compound, system, functional, remark, smallest bond length d(Si–Si) [angstrom], upper end of the Si–Si bond-length range [angstrom], Si–I bond length to the adsorbate [angstrom]
unpassivated silicon (100) in the p(2×2) tilted-dimer structure, "surface Si atom (bonded to 3 Si, and to I of the adsorbate; 0.3 Å below the adsorbate-free surface's top heavy atom; one of 4 alike) beside reacted SiI4 (split into I2Si (on Si) and 2 × I (on Si)), adsorbed at a surface density of 0.85 × 10¹⁴ per cm²", r²SCAN+rVV10, other products may be lower, 2.37, 2.43, 2.51